DFT results

Sc2O2Se (No. 139) by GGA-PBE → bulk modulus 97 GPa
Ga2In3P4As (No. 160) by GGA-PBE → bulk modulus 62 GPa
Ni5Co4Fe3 (No. 6) by EAM (force field) → bulk modulus 160 GPa
In2PN (P-4m2) by PET-MAD-S 1.6 (machine-learned potential) → bulk modulus 91 GPa
Al2InP2As (No. 44) by GGA-PBEsol → bulk modulus 75 GPa
Ti3InO6 (R3) by MACE-MPA-0 (machine-learned potential) → bulk modulus 163 GPa
SnGeSiN4 (No. 11) by PET-OMat-S (machine-learned potential) → bulk modulus 165 GPa
ordered MgI1.25Br0.75 (No. 8) by PET-OMAD-S+D3(BJ) (machine-learned potential) → bulk modulus 24 GPa
SrCaPBr (P4/mmm) by PET-OMAD-S+D3(BJ) (machine-learned potential) → bulk modulus 52 GPa
ordered CdTe0.125Se0.875 (No. 156) by bond-order (force field) → bulk modulus 48 GPa
MoZrCN (No. 156) by LDA → bulk modulus 313 GPa
ordered Sn0.375Ge0.625 (No. 215) by LDA → bulk modulus 59 GPa
AgCuIn4 (I422) by GGA-PBEsol → bulk modulus 72 GPa
Hf3CN2 (No. 71) by SevenNet-l3i5 (machine-learned potential) → bulk modulus 240 GPa
ZnMg2Cd3S4Se2 (No. 156) by SevenNet-0 (machine-learned potential) → bulk modulus 51 GPa
Al3InSc2N6 (No. 157) by PET-OMat-S (machine-learned potential) → bulk modulus 152 GPa
InZrN2 (No. 123) by r²SCAN → bulk modulus 202 GPa
PbCd3S2Se2 (No. 139) by GGA-PBEsol → bulk modulus 70 GPa
Pt8SiGe3 (I4/mmm) by PET-OMat-S (machine-learned potential) → bulk modulus 180 GPa
ZnHgCd3Te5 (No. 8) by Stillinger-Weber (force field) → bulk modulus 45 GPa
Al2NiCo (No. 123) by GGA-PBEsol → bulk modulus 177 GPa
ordered Sn0.75Ge0.25Sb (No. 164) by PET-OMAD-S (machine-learned potential) → bulk modulus 55 GPa
ordered Ta0.5Nb0.5N (No. 25) by GGA-PBEsol → bulk modulus 351 GPa
RuBiO3 (No. 161) by MACE-MPA-0 (machine-learned potential) → bulk modulus 123 GPa
Bi2Sb2TeSe5 (Pm) by PET-OMAD-S+D3(BJ) (machine-learned potential) → bulk modulus 47 GPa
CuRhF8 (No. 44) by SevenNet-l3i5 (machine-learned potential) (remark: doubtful: the cell is unstable against strain in DFT) → bulk modulus 14 GPa
CdSr2Si2O7 (No. 113) by SevenNet-l3i5 (machine-learned potential) → bulk modulus 72 GPa
Sn14GeC (No. 216) by LDA → bulk modulus 50 GPa
In5NP3As (No. 44) by GGA-PBEsol → bulk modulus 73 GPa
AuAg (No. 123) by PET-OMAD-S (machine-learned potential) → bulk modulus 135 GPa
SnGeSi6O16 (No. 69) by SevenNet-l3i5 (machine-learned potential) → bulk modulus 266 GPa
Zn3CdTe2Se2 (Cmm2) by Stillinger-Weber (force field) → bulk modulus 64 GPa